We ran r2SCAN+rVV10 on YSiTe3 (P-31m, trigonal) and found that its energy of formation is -0.90 eV per atom. When DySbTe2Se (R-3m) is calculated with r2SCAN+rVV10, the energy of formation is -0.96 eV per atom.